Task: estimate the PET-OMat-S (machine-learned potential) result for LaMn2 (Fd-3m) (remark: not the ground state).
Answer: energy of formation 0.2 eV per atom

Task: estimate the rSCAN result for TiMoSe2Te2 (P3m1, #156).
Answer: density of states within about 0.4 eV of the Fermi level 0.411 states/eV per atom

Task: estimate the SCAN+rVV10 result for Sr2CeZrN4 (P2/m, #10) (superlattice, 1/1 stacking) (remark: doubtful: it includes the strain energy of another functional's geometry).
Answer: energy of formation -1.6 eV per atom

Task: estimate the PBEsol result for YbPdPtPb (P4/mmm) (2 + 2 superlattice) (remark: doubtful: two programs disagree under PBEsol).
Answer: volume 19 Å³ per atom

Q: What does r2SCAN give for LaCoGe3 (I4mm, #107)?
A: The density of states within about 0.4 eV of the Fermi level is 0.364 states/eV per atom.

Task: estimate the PBEsol result for FeCoNi3 (R3m).
Answer: lattice constant a 2.454 Å, lattice constant c 30.25 Å, density 9.184 g/cm³, mean distance to the nearest neighbour 2.448 Å and mean distance from Ni to its 12 nearest neighbours 2.460 Å

Task: estimate the PET-OMAD-S (machine-learned potential) result for BaCaSeTe (P21/m, #11).
Answer: bulk modulus 38 GPa

Q: What does r2SCAN give for Ca2Pb4Te3Se3 (Pmmn) (2 + 2 superlattice)?
A: The volume is 32 Å³ per atom.

Task: estimate the SevenNet-0 (machine-learned potential) result for Y2Co4SiGe (C2/m) (2 + 2 superlattice).
Answer: energy of formation -0.6 eV per atom

Task: estimate the PBEsol result for Ti2Pt3 (Cmcm).
Answer: volume 15 Å³ per atom

Q: What does PBEsol give for TiCoNiAl2 (Pm, #6) (superlattice, 1/1 stacking)?
A: The mean distance from Co to its 12 nearest neighbours is 2.614 Å and the mean distance from Ni to its 12 nearest neighbours is 2.617 Å.

Q: What does PBEsol+SOC give for FeRuNi2Au4 (P4mm, #99) (superlattice, 1/1 stacking)?
A: The density of states within about 0.4 eV of the Fermi level is 0.942 states/eV per atom, the largest spin moment on one atom is 2.749 μB and the largest orbital moment on one atom, in size is 0.065 μB.

Task: estimate the HSE06 result for Zn2VS4 (I-4, #82).
Answer: largest spin moment on one atom 1.079 μB

Task: estimate the MS-B86bl result for HfBiSb (Pma2, #28) (superlattice, 2/2 stacking).
Answer: volume 25 Å³ per atom

Task: estimate the HSE06 result for Ta2AsP (Pmm2) (4 + 4 superlattice).
Answer: calculated band gap 0.0 eV

Task: estimate the PET-MAD-S 1.6 (machine-learned potential) result for AgAuIn4 (P4/mbm, #127) (superlattice, 2/2 stacking).
Answer: shear modulus (Hill average) 10.93 GPa, Young's modulus (Hill average) 30.79 GPa, Poisson's ratio (Hill average) 0.409, longitudinal speed of sound in a polycrystal 2.740 km/s, transverse speed of sound in a polycrystal 1.077 km/s and elastic Debye temperature 128.8 K

Task: estimate the PBEsol result for Cu4Ge2Se3S3 (Pmm2) (1 + 1 superlattice).
Answer: energy of formation -0.3 eV per atom

Q: What does r2SCAN give for Ba2CuAgSb2 (P-3m1, #164) (superlattice, 2/2 stacking)?
A: The bulk modulus is 46 GPa.

Q: What does HSE06 give for YGaGe2 (P4/mmm, #123)?
A: The elastic constant C33 is 106.9 GPa, the elastic constant C44 is 41.92 GPa, the Poisson's ratio (Hill average) is 0.300, the longitudinal speed of sound in a polycrystal is 4.404 km/s, the transverse speed of sound in a polycrystal is 2.352 km/s and the elastic Debye temperature is 290.1 K.

Task: estimate the r2SCAN result for ZnGaPO (Pmc21, #26).
Answer: calculated band gap 0.0 eV

Q: What does r2SCAN give for La2FeIrPd2Sb4 (P4mm) (1 + 1 superlattice)?
A: The volume is 22 Å³ per atom.

Task: estimate the PET-OMat-S (machine-learned potential) result for Ba2Cu3 (R-3m, #166).
Answer: volume 29 Å³ per atom

Task: estimate the r2SCAN result for Hf2Zr2C3S (Cmm2, #35) (superlattice, 2/2 stacking).
Answer: mean distance from Zr to its 6 nearest neighbours 2.423 Å

Q: What does HSE06 give for Ni3Cd (P63/mmc) (remark: doubtful: the cell isn't fully relaxed)?
A: The density of states within about 0.4 eV of the Fermi level is 0.456 states/eV per atom, the spin polarisation near the Fermi level is -43.51 % and the largest spin moment on one atom is 0.794 μB.

Experimentally, Cu3Sn (ε) has a formation enthalpy of -30 kJ/mol, or -0.0777 eV/atom.
Q: What does r2SCAN give for Cu3Sn (I4/mmm, #139)?
A: The energy of formation is 0.1 eV per atom.

Task: estimate the sX-LDA result for a free-standing 2D crystal of Pb2Bi2S5 (two stacked monolayers, same orientation, sulfur above deeper-lying sulfur) (remark: doubtful: the run may have ended in a false, metastable or unconverged electronic or spin state).
Answer: electron affinity 5.5 eV

Task: estimate the PBEsol result for MgZnSi (Pmmn, #59) (superlattice, 2/2 stacking).
Answer: bulk modulus 66 GPa

Task: estimate the PBEsol result for Nb2V2CrMoAl2 (Pmn21, #31) (superlattice, 2/2 stacking).
Answer: energy of formation -0.1 eV per atom

Task: estimate the PBEsol result for Y3ZrRh4 (P4/mmm).
Answer: density of states within about 0.4 eV of the Fermi level 0.564 states/eV per atom

Q: What does HSE06 give for BaSrCoGe (Pm, #6) (superlattice, 2/2 stacking)?
A: The density of states within about 0.4 eV of the Fermi level is 0.812 states/eV per atom.

Q: What does PET-MAD-S 1.6 (machine-learned potential) give for HfNbPt2Ge2 (Pmn21, #31)?
A: The volume is 16 Å³ per atom.

Task: estimate the r2SCAN result for Nb4Pt (R-3m, #166).
Answer: energy of formation -0.2 eV per atom